Simulation summary

MnCdCu4Si2Se8 (Pm) | PET-OMat-S+D3(BJ) (machine-learned potential) | volume: 21.6 Å^3/atom
YAuAl (F-43m) | r2SCAN meta-GGA | volume: 23.7 Å^3/atom